First-principles data

Crystal  Symmetry  System  Method  Remark  Result
gaseous TiOBr2  -  name: dibromooxotitanium  B2GP-PLYP-D3(BJ)//ωB97X-D3(BJ)  not checked against measurements  VIE 10.89 eV; adiabatic ionization potential 10.23 eV; vertical electron affinity 2.09 eV; EA (adiabatic) 2.41 eV; vertical detachment energy of the anion 2.56 eV
one zinc atom on an unsupported 1H-phase MoS2 monolayer with one sulfur vacancy on the upper side  -  -  HSE06+rVV10 on r2SCAN+rVV10 geometries  the same calculation in r2SCAN+rVV10 missed its lab check  maximum binding energy over all sites, relative to the free atom (positive = bound) 1.36 eV; E_TS (through-sheet penetration, free atom = 0) 3.70 eV; energy at the most stable site relative to an adatom on the pristine sheet -1.15 eV; energy change from an adatom on the pristine sheet to the transition state for crossing the sheet 3.91 eV
NH2* on CH-precovered Ru(0001), 9.8 CH nm⁻²  -  simulation cell of 1.02 nm² in the surface plane  optB88-vdW//rev-vdW-DF2  the same calculation in rev-vdW-DF2 missed its lab check on clean surfaces  formation energy ΔE_f with respect to gaseous NH3 and H2 -0.64 eV; ΔΔE_ads vs. clean surface (positive = weaker binding) 0.09 eV
a-InGaZnO4 model prepared by cooling at 3 K/ps  -  In atom (bonded to 6 O; 3.84 Å from the defect) at an O vacancy holding two H (charge 0; as two H on metals; the missing O was bonded to 2 In and 1 Ga; nearest metals Ga at 1.9 Å, In at 2.0 Å, In at 2.5 Å, Zn at 3.1 Å and Ga at 3.4 Å)  r2SCAN meta-GGA  such values missed their lab check, which had only other elements; a learned potential made the glass  ¹¹⁵In NQCC (C_Q) 159 MHz; quadrupolar asymmetry parameter η_Q 0.43
Pca2₁ Hf0.5Zr0.5O2 with 3.12% Ca on cation sites, compensated by vacancies on 1.56% of O sites  -  (111) layer strained biaxially by -3%, random alloy modelled by a single Zr16Hf15CaO63 SQS, no domain walls, long axis as 1 and polarization direction as 3, fluorite taken as the nonpolar reference  DFT (PBEsol)  not checked against measurements  piezoelectric tensor element e33 -2.29 C/m2; piezoelectric tensor element e31 -0.70 C/m2; piezoelectric tensor element e32 -1.97 C/m2; piezoelectric tensor element e15 -0.05 C/m2; piezoelectric tensor element e24 0.80 C/m2
wurtzite Ga0.75Sc0.25N alloyed with Gd at 16.7% of the cation sites  -  fully relaxed, single Ga28Sc12Gd8N48 SQS  r2SCAN+rVV10  -  average Bader charge of Ga 1.62 e; average Bader charge of Gd 1.88 e; average Bader charge of Sc 1.89 e; average Bader charge of N -1.73 e
wurtzite zinc oxide  P6_3mc, no. 186  Cu_Zn-Va_Zn pair, charge +1, spin 2, about C1 symmetry, nucleus: O with 1 Cu at 1.90 Å and 3 Zn at 2.01 to 2.03 Å, 1.9 Å from the atom with the most spin, mean of 2 alike  PBEsol on HSE06 geometries  the ground state is unsure; sensitive to the k-mesh  isotropic ¹⁷O hyperfine constant A_iso -6.47 MHz; b(¹⁷O) in A∥ = a + 2b -4.94 MHz; oxygen-17 quadrupole coupling constant (QCC) -2.05 MHz; atomic spin population (Voronoi partitioning) 0.184 electrons
K single atom on suspended monolayer h-BN containing a four-atom vacancy cluster (B + 3 nearest neighbours)  -  -  r2SCAN+rVV10  not checked against measurements  trans-sheet penetration energy barrier measured from the as-landed position 2.63 eV
freestanding (111)-oriented HfO2 thin film 5 cation layers thick, cut from the ferroelectric orthorhombic Pca2_1 phase  -  c as the polar axis, 4 O removed from each side per 45 Å² cell, 2 F added for every O removed  r2SCAN+rVV10  not checked against measurements; includes the effect of the field from its faces' net charge  surface excess energy per unit area, averaged over the top and bottom surfaces and referenced to the crystal and free HF and H2O at 0 K -0.895 J/m²; E_form referenced to monoclinic P21/c bulk and free molecular HF and H2O at 0 K -206.3 meV per cation; ΔE per O → 2 F exchange vs. the bare slab (HF in, H2O out, negative if favorable) -1.863 eV
Ru self-diffusion along the coincidence interface of Ru(0001) with Ta-terminated WC-type TaN(0001)  -  matched at 16:13 surface cells, rotated by 13.9°, TaN strained by 2.2% and 2.2%  RPBE  the same calculation in r2SCAN missed its lab check; an idealized interface  V_Ru formation energy 1.34 eV; Ru self-interstitial formation energy 4.13 eV
Mo3Si  Pm-3n  O trapped at a vacancy of Mo, O next to 1 Si and 2 Mo, including the vacancy's formation, O taken from O2 gas, removed Mo referred to the pure element  RPBE on rescaled r2SCAN geometries  not checked against measurements  dissolution energy neglecting zero-point vibrations 1.01 eV; solution energy including r2SCAN zero-point energy 1.04 eV
H2O adsorbed on graphite(0001)  -  coverage 0.77 per nm², intact  r2SCAN+rVV10  -  closest nonbonded contact between adsorbate H and surface C 2.52 Å; largest O-H bond length change upon adsorption 0.002 Å
ethylenediamine-mediated aqueous-phase reaction of H2O with the silicon cluster model Si(SiH3)(OH)2-SiH3 that breaks the Si–Si bond  -  3 additional explicit water molecules, 1 M etchant, associative mechanism  PBE0-D3(BJ)/SMD//B3LYP-D4  this method missed its lab check; the change with temperature is unreliable  common logarithm of the transition-state theory (TST) rate per bond per second in 1 molar etchant at 80 °C 3.7
Si(110), with one H on each top Si atom versus amorphous SiO2 with 4.1 OH per nm²  -  initial uptake of SiCl4 with no inhibitor, precursor supplied at 10 Pa  transition-state theory on HSE06-D3(BJ)//r2SCAN+rVV10 (no better than guessing on published processes)  r2SCAN+rVV10 missed its lab check on sticking probabilities; first steps on ideal surfaces, not a film's selectivity; one patch of a glass that a learned potential made; the limits are for a further step that takes 1 s or no time; the reference surface relaxed to a lower form; the slab has a lower form; this approach missed its lab check on selectivity  lower limit of log10 of the uptake rate on H-terminated Si(110) over that on SiO2 (400 °C) -13.0; lower limit of log10 of the uptake rate on H-terminated Si(110) over that on SiO2 (500 °C) -11.2; lower limit of log10 of the uptake rate on H-terminated Si(110) over that on SiO2 (600 °C) -9.8; upper limit of log10 of the uptake rate on H-terminated Si(110) over that on SiO2 (400 °C) -6.7; upper limit of log10 of the uptake rate on H-terminated Si(110) over that on SiO2 (500 °C) -5.8; upper limit of log10 of the uptake rate on H-terminated Si(110) over that on SiO2 (600 °C) -5.0
hydrogen-passivated Si0.5Ge0.5(100)-2×1 surface (one H on each dimer atom)  -  N atom (in C9H24HfN3; bonded to 2 C and Hf; one of 3 alike) of the adsorbed product of the step Si-H* + Hf(NEtMe)4 → Si-Hf(NEtMe)3* + HNEtMe, coverage = 0.82/nm2  HSE06 ΔSCF on r2SCAN+rVV10 geometries  not checked against measurements; one random arrangement of the alloy; the product may have lower forms  N 1s core-level shift relative to N bonded to 2 C and one Hf in gas-phase Hf(NEtMe)4 -0.12 eV
gaseous B(SH)⁺  -  doublet, cation of: (sulfanyl)boron  ωB97X-D3(BJ)  -  interatomic distance d(B-S) 1.693 Å
zinc-blende silicon carbide  -  Cr_Si, +2 charge state, 1 × 10²⁰ defects per cm³, excluding phonon scattering by free carriers  PBEsol (partly with r2SCAN force constants) + T-matrix and Boltzmann transport  the same calculation in r2SCAN missed its lab check on dopants that give free carriers; the defect's scattering is probably a little low; from a small supercell, whose images affect the defect strongly  mean inverse phonon lifetime at 2 THz from defect-induced force-constant changes alone 0.16 ns⁻¹; mean inverse phonon lifetime at 3 THz from defect-induced force-constant changes alone 0.84 ns⁻¹; mean inverse phonon lifetime at 4 THz from defect-induced force-constant changes alone 2.7 ns⁻¹; mean inverse phonon lifetime at 6 THz from defect-induced force-constant changes alone 12 ns⁻¹; mean inverse phonon lifetime at 8 THz from defect-induced force-constant changes alone 34 ns⁻¹; mean inverse phonon lifetime at 12 THz from defect-induced force-constant changes alone 71 ns⁻¹
reaction Al(C2H5)2(dmap)* → Al(C2H5)(dmap)* + C2H5* on Al/Ni-terminated NiAl(110)  -  dmap: 1-dimethylamino-2-propoxide  rev-vdW-DF2  this method puts whole depositions too far uphill  Δ_rE for separately adsorbed species -0.03 eV
gaseous HfCp(OH)  -  name: (cyclopentadienyl)(hydroxo)hafnium  binary-encounter-Bethe (BEB) theory on Hartree-Fock orbitals with an ωB97M-V threshold  not checked against measurements; Hartree-Fock's electronic state may differ from DFT's; spin-contaminated  electron-impact ionization rate constant (Maxwellian EEDF, T_e = 2 eV) 2.2e-15 m³/s; electron-impact ionization rate constant (Maxwellian EEDF, T_e = 3 eV) 9.9e-15 m³/s; electron-impact ionization rate constant (Maxwellian EEDF, T_e = 5 eV) 4.1e-14 m³/s; electron-impact ionization rate constant (Maxwellian EEDF, T_e = 10 eV) 1.5e-13 m³/s
diamond cubic silicon  -  Bi_Si-Si_i pair, defect charge +1, Cs point symmetry  r2SCAN meta-GGA  -  ⟨d(Si–Si)⟩ over 3 Si neighbors of the defect Si (64-site cell, single k-point) 2.456 Å; total spin magnetic moment 0 μB
amorphous SiO2 surface with an OH density of 4.1 nm⁻²  -  reaction O-[C3H9Si]* + AlMe3 → O-AlMe2* + [C3H9Si]Me (AlMe3 = trimethylaluminium) at a full inhibitor layer of (dimethylamino)trimethylsilane (bound by SiMe3(NMe2) + H* → SiC3H9* + C2H7N; 2.8 per nm²), less one molecule per cell,, A = 1.45 nm², P = 10 Pa  transition-state theory on rev-vdW-DF2//r2SCAN+rVV10  not checked against measurements; one patch of a glass that a learned potential made; the slab has a lower form; with estimated vibrations  log10 of the site-normalized net reaction rate in s⁻¹ at 150 °C, with competing channels neglected -18.6; log10 of the site-normalized net reaction rate in s⁻¹ at 250 °C, with competing channels neglected -15.4; log10 of the site-normalized net reaction rate in s⁻¹ at 350 °C, with competing channels neglected -13.2
gas-phase dissociation SiMeBr2⁺ → SiMeBr⁺ + Br  -  -  ωB97M-V//ωB97X-D3(BJ)  not checked against measurements  energy of dissociation at 0 K 3.91 eV
dual cation-doped m-Hf0.5Zr0.5O2 (P21/c) with Al on 6.25% and Y on 6.25% of cation sites and charge-compensating vacancies on 3.12% of O sites  -  fully relaxed, single Hf14Zr14Al2Y2O62 SQS  DFT-LDA  -  mean static dielectric constant at fixed strain 18.0; smallest principal component of the clamped static dielectric tensor 15.5; intermediate principal static dielectric constant at constant strain 18.7; largest principal static relative permittivity ε^S 19.7
Si-Si scission by H2O(l) (Si model cluster: SiH(OH)2-SiH3)  -  neat H₂O, direct path not via an adduct, 3 added explicit H₂O  PBE0-D3(BJ)/SMD//B3LYP-D4  this method missed its lab check  complexation free energy at 25 °C (reactant complex minus separated reactants) 3.1 kJ mol⁻¹; ΔG‡ relative to separated reactants at 25 °C (TS1: Si–O forming, Si–Si breaking, H transfer) 90.9 kJ mol⁻¹; G_rel of the intermediate after bond scission and attachment of a new group to the center (25 °C, reference: separated reactants) 65.8 kJ mol⁻¹; Gibbs free energy change from the separated reactants to the product complex at 25 °C -88.0 kJ mol⁻¹
CsCl-type CaHg  Pm-3m  r2SCAN structure  r2SCAN + SOC + Boltzmann transport with a constant mean free path  the same calculation in r2SCAN missed its lab check; the mean Hall coefficient's sign depends on the scattering that is assumed  ordinary low-field Hall coefficient R_H at 295 K (negative for electrons) 0.109 ×10⁻¹⁰ m³/C
HfSiO4 in the amorphous state  -  one H2O molecule, at one cell's limiting aperture, a ring window of 2 Hf, 5 Si and 7 O atoms, centered 1.46 Å from the closest atom of the undeformed glass, nearest contact H–O 1.60 Å  r2SCAN+rVV10  a learned potential made the glass; for the intact gas, which may also react with the glass; a lower path may be missing  hop length d over the migration barrier 4.5 Å; maximum net displacement of a glass atom in the jump over the barrier 0.5 Å; energy barrier for that single jump from its higher-energy side at coarser settings 0.82 eV; energy barrier for that single jump from its lower-energy side at coarser settings 1.15 eV
gaseous MgEt(OH)  -  name: ethyl(hydroxo)magnesium  ωB97M-V without VV10//ωB97X-D3(BJ)  not checked against measurements  electronic contribution to the mean static polarizability 8.29 Å³
Sn_Zn-H complex near the a-Al2O3/a-InGaZn4O7 interface  -  2.3 Å into the a-InGaZn4O7 from interface 1  HISS  one site in one model; shallow levels aren't counted  stable charge state q at E_F = E_V (amorphous InGaZn4O7) 3 e; stable defect charge for the Fermi level at the bottom of the conduction band of amorphous InGaZn4O7 1 e
2-atom Ti cluster on the TiN(111) surface terminated with a monolayer of NH substituting for the next N layer  -  lowest-energy configuration found, surface reaction allowed  r2SCAN+rVV10  this method missed its lab check; it reacts with the surface, and a lower structure may well be missing; an idealized termination  energy gain per atom on clustering of isolated adatoms (positive if clustering is favourable) 0.82 eV; formation energy per atom relative to the bulk metal -0.64 eV; per-atom atomization energy of the supported cluster, to free atoms and the bare surface 5.52 eV
dicobalt hexacarbonyl tert-butylacetylene adsorbed on hydroxylated anatase TiO2(001), with 4.7 terminal OH per nm²  -  not dissociated, surface concentration 0.78E14 cm-2  RPBE-D3//r2SCAN+rVV10  not checked against measurements; the real surface's reconstruction is left out  energy of adsorption, negative when adsorption is favorable -1.07 eV
β-Si3N4 (10-10) surface without adsorbates  -  C atom (in CH3Al; bonded to 3 H and Al) of reacted AlMe2Cl (split into CH3Al (on N), CH3 (on Si) and Cl (on Si)), coverage = 0.76/nm2  HSE06 ΔSCF on r2SCAN+rVV10 geometries  its lab check passed, but had no case like this; other products may be lower  C 1s XPS binding energy referred to the vacuum level of the surface before adsorption and calibrated to a single measured peak 289.62 eV
gas-phase reaction between TiF4 and SiCl3 yielding TiF3 and SiCl3F by abstraction  -  -  r2SCAN-D4//ωB97X-D3(BJ)  the same calculation in ωB97M-V missed its lab check on activation energies  ΔH‡(298 K) relative to separated reactants on the doublet surface 26.2 kJ mol⁻¹